| Formula | Symmetry | Case | Theory | Remark | Electronic density of states near the Fermi level (within about 0.4 eV) [states/eV per atom] |
|---|---|---|---|---|---|
| ReB | I41/amd, tetragonal | - | TM | - | 0.457 |
| Mo2SiP | Pmc21, orthorhombic | 1 + 1 superlattice | PBEsol | doubtful: the average over energy may be far from the value at the Fermi level itself, and can even change the other way | 0.522 |